| Formula | Space group | System | Functional | Cubic anharmonic force as a percentage of the harmonic force at classical thermal displacements | Four-phonon share of heat-carrying phonon scattering in per cent | Percentage contribution of tunneling to thermal conductivity |
|---|---|---|---|---|---|---|
| rhombohedral Ca1 Se2 Sr1 | No. 166 | 600 K | r2SCAN+rVV10 | 26 | 21 | 3 |
| tetragonal pentamolybdenum trisilicide | - | 600 K | r2SCAN meta-GGA | 16 | 5 | 7 |